Calculated properties

Calculations on a neutral missing Ga atom (site 2 of 3) in monoclinic AlGa₃In₄P₈ [No. 6] (32-atom cell, μi = μi(pure element)) with DFT-LDA (remark: doubtful: it includes the strain energy of another functional's geometry) yield a formation energy of 4.2 eV.
With TASK, we obtain for tetragonal NiZr₈ [No. 139] a density of states within about 0.4 eV of the Fermi level of 1.284 states/eV per atom.